DFT results

rutile TiO2 with 2 Sc for Ti and 1 O vacancy in 8 formula units, lowest arrangement found, (110) film at -2% biaxial strain, space group Imm2
functional: DFT (PBEsol)
remark: not checked against measurements; for one orientation of the dopants
calculated band gap: 2.5 eV

rock-salt MgO with 1 Be for Mg in 16 formula units, (111) film clamped to the lattice of VN, space group Cm
functional: DD-PBE0 on r2SCAN+rVV10 geometries
remark: not checked against measurements
calculated band gap: 8.2 eV

180° DW on (010) in o-ZrO2 (Pca21), with the tetragonal pattern reversed and the polar layers in register, which is locally Pbca, at -2% biaxial strain across the polar axis
functional: HSE06 on r2SCAN+rVV10 geometries
remark: not checked against measurements
calculated band gap (of a single domain, on the supercell's k-mesh): 5.5 eV
calculated band gap (with the walls, on the supercell's k-mesh): 5.5 eV
ΔE_VBM relative to a single domain: 0.00 eV
CBO relative to a single domain: -0.04 eV

cerium-doped HfO2 in the polar Pca2_1 phase, Ce on 6.25% of cation sites, (001) film at +2% biaxial strain, one quasi-random Hf30Ce2O64 cell, lowest unconstrained path found for polarization reversal in 32 formula units
functional: HSE06 on r2SCAN+rVV10 geometries
calculated band gap (at the transition state): 3.9 eV

Er-substituted polar orthorhombic Hf0.5Zr0.5O2 with Er on 6.25% of cation sites and 1.56% of the O sites vacant to compensate it, stress-free, one quasi-random Hf15Zr15Er2O63 cell, uniform polarization reversal through the tetragonal structure
functional: HSE06 on r2SCAN+rVV10 geometries
remark: 4f levels left out
calculated band gap (at the transition state): 5.3 eV

zinc- and silicon-codoped wurtzite Al0.75Sc0.25N, with 2.08% and 2.08% of cation sites occupied, respectively, stress-free, one quasi-random Al34Sc12SiZnN48 cell
functional: hybrid DFT (HSE06)
remark: this method missed its lab check
calculated band gap (counting any defect levels): 4.6 eV

Gd-substituted polar orthorhombic HfO2 with Gd on 6.25% of cation sites and 1.56% of the O sites vacant to compensate it, (001) film at -2% biaxial strain, one quasi-random Hf30Gd2O63 cell
functional: HSE06 on r2SCAN+rVV10 geometries
remark: not checked against measurements; 4f levels left out
calculated band gap (counting any defect levels): 4.9 eV

P21/c-phase HfO2 with 12.5% of the cation sites taken by Y and 6.25% of the anion sites taken by F, stress-free, one quasi-random Hf28Y4O60F4 cell
functional: DFT (LDA)
remark: not checked against measurements
calculated band gap (counting any defect levels): 4.1 eV

polar orthorhombic (Pca21) HfO2 with Al on 6.25% of the cation sites and compensating vacancies on 1.56% of the O sites, clamped to the polar phase's (001) plane at +2% biaxial strain, in its own lowest orientation, one quasi-random Hf30Al2O63 cell
functional: HSE06 on r2SCAN+rVV10 geometries
remark: not checked against measurements
calculated band gap (counting any defect levels): 5.3 eV

polar orthorhombic ZrO2 (space group Pca2_1) with compensating V_O on 1.56% of O sites and La on 6.25% of cation sites, the dopants filling adjacent cation planes normal to the b axis in turn, stress-free, Zr30La2O63 cell
functional: DFT (LDA)
remark: not checked against measurements
calculated band gap (counting any defect levels): 3.4 eV

polar orthorhombic (Pca21) HfO2 with Ti on 6.25% of the cation sites, (111) film at +3% biaxial strain, one quasi-random Hf30Ti2O64 cell, lowest unconstrained path found for polarization reversal in 32 formula units
functional: HSE06 on r2SCAN+rVV10 geometries
remark: the saddle is unconfirmed
calculated band gap (at the transition state): 5.1 eV

Sm-substituted polar orthorhombic HfO2 with Sm on 6.25% of cation sites and 1.56% of the O sites vacant to compensate it, stress-free, one quasi-random Hf30Sm2O63 cell, uniform polarization reversal with the polar and spacer layers swapping roles
functional: HSE06 on r2SCAN+rVV10 geometries
remark: another path to the same state is lower; 4f levels left out
calculated band gap (at the transition state): 5.1 eV

planar-constrained hexagonal h-AlN with 25% of the cations replaced by Lu, stress-free, one quasi-random Al36Lu12N48 cell
functional: DFT (r2SCAN)
remark: the same calculation in HSE06 missed its lab check
calculated band gap (counting any defect levels): 2.3 eV

wz-AlN with a cation-site Sc concentration of 50%, (0001) film at -2% biaxial strain, one quasi-random Al24Sc24N48 cell, lowest unconstrained path found for polarization reversal in 48 formula units
functional: HSE06 on r2SCAN+rVV10 geometries
calculated band gap (at the transition state): 3.7 eV

perovskite SrTiO3 with 1 Mg for Sr in 8 formula units, stress-free, space group Amm2
functional: DD-PBE0 on r2SCAN+rVV10 geometries
remark: not checked against measurements
calculated band gap: 3.8 eV

P21/c-phase Hf0.5Zr0.5O2 doped with silicon (6.25% of cations) and containing uncompensated oxygen vacancies (1.56% of oxygen sites), stress-free, one quasi-random Hf15Zr15Si2O63 cell
functional: r2SCAN+rVV10
remark: not checked against measurements
calculated band gap (counting any defect levels): 2.9 eV

monoclinic (P21/c) HfO2 with Ni on 3.12% of the cation sites and compensating vacancies on 1.56% of the O sites, stress-free, one quasi-random Hf31NiO63 cell
functional: hybrid DFT (HSE06)
remark: not checked against measurements
calculated band gap (counting any defect levels): 4.7 eV

anatase-phase TiO2 with 1 Zn substituted for Ti and 1 O atom removed in a cell of 16 formula units, lowest arrangement found, stress-free, space group Pm
functional: DD-PBE0 on r2SCAN+rVV10 geometries
remark: not checked against measurements
calculated band gap: 3.6 eV

charge-compensated Al/Ce co-doped polar orthorhombic HfO2 (Pca2_1) with Al on 6.25% and Ce on 3.12% of cation sites and vacancies on 1.56% of O sites, stress-free, one quasi-random Hf29Al2CeO63 cell, lowest unconstrained path found for polarization reversal in 32 formula units
functional: HSE06 on r2SCAN+rVV10 geometries
calculated band gap (at the transition state): 3.9 eV

perovskite SrTiO3 with 1 Sc and 1 Nb both substituting for Ti per 8 formula units, lowest arrangement found, stress-free, space group P1
functional: DD-PBE0 on r2SCAN+rVV10 geometries
remark: not checked against measurements; functionals give different space groups
calculated band gap: 3.4 eV

(21-30) 180° domain wall in wurtzite SiC, an IDB* with a kink every 2½ cells, whose step moves those kinks, at -4% biaxial strain across the polar axis
functional: HSE06 on r2SCAN+rVV10 geometries
remark: not checked against measurements; small changes of the gap are unreliable
calculated band gap (of a single domain, on the supercell's k-mesh): 2.7 eV
calculated band gap (with the walls, on the supercell's k-mesh): 2.8 eV
ΔE_VBM relative to a single domain: -0.05 eV
CBO relative to a single domain: 0.13 eV

m-phase ZrO2 (P21/c) containing gallium at 3.12% and tantalum at 3.12% of all cations, stress-free, one quasi-random Zr30GaTaO64 cell
functional: HSE06 on r2SCAN+rVV10 geometries
remark: not checked against measurements
calculated band gap (counting any defect levels): 5.1 eV

tetragonal (P42/nmc) ZrO2 co-doped with 3.12 at.% Y and 3.12 at.% V (cation basis), stress-free, one quasi-random Zr30YVO64 cell
functional: hybrid DFT (HSE06)
remark: not checked against measurements
calculated band gap (counting any defect levels): 4.4 eV

wz-AlN with a cation-site La concentration of 33.3%, (0001) film at 0% biaxial strain, one quasi-random Al32La16N48 cell
functional: r2SCAN+rVV10
remark: the same calculation in HSE06 missed its lab check
calculated band gap (counting any defect levels): 2.1 eV